InGaZnO4 (amorphous, low density, 5.53 g/cm³), Zn atom (bonded to 4 O; 3.28 Å from the defect) at an O vacancy (charge 0; the missing O was bonded to 1 Ga and 2 Zn; nearest metals Zn at 1.7 Å, Ga at 1.9 Å, Zn at 2.5 Å, Zn at 3.3 Å and Ga at 3.8 Å) / LAK on r2SCAN geometries (remark: such values missed their lab check; a learned potential made the glass; it may ionize in a larger cell) / quadrupole coupling C_Q of ⁶⁷Zn: 30.4 MHz
pristine TiN(100), F atom (in F5Mo; bonded to Mo, and to Ti of the surface; one of 4 alike) of the adsorbed product of the step MoF6 → MoF5* + F*, adsorption density 0.86 nm⁻² / r2SCAN ΔSCF on r2SCAN+rVV10 geometries (remark: its lab check passed, but had no case like this; the program warned about the relaxation's electronic state; may be in another magnetic state; the product may have lower forms; may include a change of magnetic state) / core-level F 1s binding energy (from the Fermi level, calibrated to one measured line): 684.02 eV